First-principles data

1. MoPt in Pmma, -2.4% biaxial strain in the (010) plane: SevenNet-l3i5 (machine-learned potential) lowest zone-center optical phonon frequency (negative if imaginary) 57.37 cm⁻¹
2. ZnSnBr6 in R-3: DFT (LDA) lowest zone-center optical phonon frequency (negative if imaginary) 45.38 cm⁻¹
3. Ca2PF in Pmmn, +3% biaxial strain in the (001) plane: DFT-HSE06 lowest zone-center optical phonon frequency (negative if imaginary) 86.96 cm⁻¹
4. orthorhombic copper zinc silicon sulfide, (001) plane strained biaxially by -1.5%: DFT-PBEsol lowest zone-center optical phonon frequency (negative if imaginary) 62.51 cm⁻¹, orientationally averaged electronic relative permittivity ε_r,∞ 7.743, long-wavelength index of refraction (isotropic average) 2.783
5. KNa₂BiBr₆ in R3, rhombohedral, (0001) plane strained biaxially by -0.8%: DFT-r2SCAN lowest zone-center optical phonon frequency (negative if imaginary) 42.36 cm⁻¹
6. HfNb5Pd2 in Immm, -1% biaxial strain in the (100) plane: DFT-PBEsol lowest zone-center optical phonon frequency (negative if imaginary) 72.62 cm⁻¹
7. cubic barium zirconate in Pm3̄m, cubic, shear strain of +3% between the [110] and [001] directions: SG4 lowest zone-center optical phonon frequency (negative if imaginary) 76.63 cm⁻¹, orientationally averaged electronic relative permittivity ε_r,∞ 4.943, long-wavelength index of refraction (isotropic average) 2.223 [measured: unstrained BaZrO3 (Pm-3m): electronic permittivity = 4]
8. MgZrCuZn in F4̄3m, cubic: DFT-HSE06 lowest zone-center optical phonon frequency (negative if imaginary) 125.5 cm⁻¹
9. AgCNS in Pnnm, orthorhombic, biaxially strained by +1.5% in the (001) plane, cell otherwise fixed: DFT-PBEsol lowest zone-center optical phonon frequency (negative if imaginary) 18.83 cm⁻¹
10. Zr4GeC2P in P-6m2: DFT-PBEsol lowest zone-center optical phonon frequency (negative if imaginary) 95.87 cm⁻¹, basal-plane ρ_e-ph at 300 K 24.19 micro-ohm cm, phonon-limited electrical resistivity ρ_c at 300 K 77.21 micro-ohm cm, electron-phonon coupling constant λ 0.321, mean free path of electrons at 300 K 6.838 nm
11. HgSc₂Se₂Te₂ in C2, monoclinic, in the unit cell of HgGa₂Se₂Te₂: DFT-r2SCAN lowest zone-center optical phonon frequency (negative if imaginary) 22.64 cm⁻¹
12. Ge₃In₂S₆ in R3m, rhombohedral: r²SCAN+rVV10 lowest zone-center optical phonon frequency (negative if imaginary) 28.49 cm⁻¹
13. chromium diarsenide in Pnnm, orthorhombic: DFT-PBEsol (remark: not the ground state) lowest zone-center optical phonon frequency (negative if imaginary) 74.36 cm⁻¹
14. BaAg2SiSTe3 in Cm: DFT-PBEsol lowest zone-center optical phonon frequency (negative if imaginary) 12.10 cm⁻¹
15. Ni₈SnGe in C2/m, monoclinic: DFT-r2SCAN lowest zone-center optical phonon frequency (negative if imaginary) 87.52 cm⁻¹
16. B19′ NiTi: PET-OMAD-S (machine-learned potential) lowest zone-center optical phonon frequency (negative if imaginary) 156.7 cm⁻¹